Simulation summary

Crystal & Symmetry & System & Method & Remark & Heat of formation [eV per atom] \\
\hline
intermetallic Ag$_{3}$HgLi$_{12}$ & No. 221 & - & PBE+D3 & doubtful: it includes the strain energy of another functional's geometry & -0.2 \\
ordered PtGe$_{0.5}$Si$_{0.5}$ & No. 51 & - & DFT (PBE) & - & -0.5 \\
NiPdCo4S8 & F-43m & - & DFT (PBEsol) & - & -0.6 \\
ordered IrPdGe$_{0.75}$Si$_{1.25}$ & No. 6 & - & DFT (PBEsol) & - & -0.6 \\
lead tin telluride PbSnTe$_{2}$ & No. 166 & - & r2SCAN meta-GGA & doubtful: it includes the strain energy of another functional's geometry & -0.4 \\
ordered Ba$_{0.5}$Sr$_{0.5}$TiO$_{3}$ & No. 225 & - & DFT (PBEsol) & - & -3.2 \\
ordered Ta$_{0.25}$Nb$_{0.75}$N & No. 25 & - & DFT (PBEsol) & doubtful: it includes the strain energy of another functional's geometry & -1.4 \\
Sr$_{2}$GaTaO$_{6}$ (strontium gallium tantalate) & No. 87 & - & DFT (PBEsol) & - & -2.9 \\
silver copper fluoride AgCuF$_{4}$ & No. 14 & freestanding sheet, layer number N = 1 & MS2 & doubtful: it includes the strain energy of another functional's geometry & -1.1 \\
cesium tin telluride Cs$_{4}$SnTe$_{4}$ & No. 215 & - & PET-OMAD-S (machine-learned potential) & - & -0.8 \\
Ca$_{2}$PbO$_{4}$ (dicalcium lead tetraoxide) & No. 55 & - & DFT (PBEsol) & doubtful: it includes the strain energy of another functional's geometry & -2.2 \\
LuScGe2O7 & C2 & - & DFT (PBE) & doubtful: it includes the strain energy of another functional's geometry & -2.5 \\
double perovskite strontium aluminum tantalate & - & - & RPBE & doubtful: it includes the strain energy of another functional's geometry & -2.8 \\
InGaSb2 & P3m1 & - & DFT (PBE) & doubtful: it includes the strain energy of another functional's geometry & -0.1 \\
ordered W$_{0.5}$Mo$_{0.5}$O$_{3}$ & No. 6 & freestanding sheet, layer number N = 1 & DFT (PBE) & doubtful: it includes the strain energy of another functional's geometry & -2.0 \\
rhombohedral bismuth triselenide & - & freestanding sheet, layer number N = 1 & r2SCAN+D3(BJ) & - & -0.4 \\